{"compound": "ordered Mg0.2Hg0.8S", "space_group": "I-4", "system": "(210)-oriented surface", "method": "r2SCAN+rVV10", "surface energy per unit area [J m-2]": 0.5}
{"compound": "ordered Hf0.875Ti0.125O2", "space_group": "P-1", "system": "(1-31)-oriented surface", "method": "r²SCAN", "surface energy per unit area [J m-2]": 1.4}
{"compound": "Tl3NbSe4", "space_group": "I-43m", "system": "(411)-oriented surface", "method": "r²SCAN", "surface energy per unit area [J m-2]": 0.2}
{"compound": "Ti3V2Si3", "space_group": "P6_3/mcm", "system": "(10-12)-oriented surface", "method": "r²SCAN", "surface energy per unit area [J m-2]": 2.4}
{"compound": "NiCuAl", "space_group": "Cmcm", "system": "(131) surface, no spin", "method": "r²SCAN", "surface energy per unit area [J m-2]": 1.8}
{"compound": "Hf2InN", "space_group": "P6_3/mmc", "system": "(20-21)-oriented surface", "method": "r²SCAN", "surface energy per unit area [J m-2]": 1.6}
{"compound": "cubic ZnSe", "system": "(100)-oriented surface", "experiment": "ZnSe (F-43m): surface energy = 0.6 J/m² ((110) face, fracture energy, fracture experiments)", "method": "r2SCAN+rVV10", "surface energy per unit area [J m-2]": 0.7}
{"compound": "Cu2MgSnSe4", "space_group": "I-4", "system": "(101) surface", "method": "r²SCAN", "surface energy per unit area [J m-2]": 0.4}
{"compound": "KSH", "space_group": "P2_1/m", "system": "(001)-oriented surface", "method": "r²SCAN", "surface energy per unit area [J m-2]": 0.1}
{"compound": "TaVB3", "space_group": "Cmcm", "system": "(131)-oriented surface", "method": "r²SCAN", "surface energy per unit area [J m-2]": 2.5}
{"compound": "NaScCl4", "space_group": "Pbcn", "system": "(100)-oriented surface", "method": "r²SCAN", "surface energy per unit area [J m-2]": 0.1}
{"compound": "Fe3Si", "space_group": "P4/mmm", "system": "(102)-oriented surface", "method": "r²SCAN", "surface energy per unit area [J m-2]": 2.1}
{"compound": "La2Be2O5", "space_group": "C2/c", "system": "(111)-oriented surface", "method": "r²SCAN", "surface energy per unit area [J m-2]": 1.2}
{"compound": "La2BiO2", "space_group": "I4/mmm", "system": "(105) surface", "method": "r²SCAN", "remark": "perhaps lowered by a distortion", "surface energy per unit area [J m-2]": 0.8}
{"compound": "BaRh2Ga2", "space_group": "Fddd", "system": "(111)-oriented surface", "method": "r²SCAN", "surface energy per unit area [J m-2]": 0.9}
{"compound": "SrTiTeO6", "space_group": "P312", "system": "(11-22) surface", "method": "r²SCAN", "surface energy per unit area [J m-2]": 0.9}
{"compound": "cubic GeTe", "space_group": "Fm-3m", "system": "(311) surface", "method": "r2SCAN+rVV10", "surface energy per unit area [J m-2]": 0.4}
{"compound": "W5Ge3", "space_group": "I4/mcm", "system": "(001) surface", "method": "r²SCAN", "surface energy per unit area [J m-2]": 1.7}
{"compound": "BeHgGe2As4", "space_group": "I-4", "system": "(103)-oriented surface", "method": "r²SCAN", "surface energy per unit area [J m-2]": 0.7}
{"compound": "ordered Mg0.8Cd0.2Se", "space_group": "I-4", "system": "(132)-oriented surface", "method": "r2SCAN+rVV10", "surface energy per unit area [J m-2]": 0.6}
{"compound": "Sc6Ni2N", "space_group": "P21/c", "system": "(10-2) surface, no spin", "method": "r²SCAN", "surface energy per unit area [J m-2]": 1.5}
{"compound": "ScSnO2", "space_group": "R-3m", "system": "(01-12)-oriented surface", "method": "r²SCAN", "surface energy per unit area [J m-2]": 0.8}
{"compound": "Sr3CrS5", "space_group": "P6_3/mcm", "system": "(21-31)-oriented surface", "method": "r²SCAN", "remark": "perhaps lowered by a distortion", "surface energy per unit area [J m-2]": 0.6}
{"compound": "As2S5", "space_group": "P21/c", "system": "(11-4) surface", "method": "r2SCAN+rVV10", "surface energy per unit area [J m-2]": 0.2}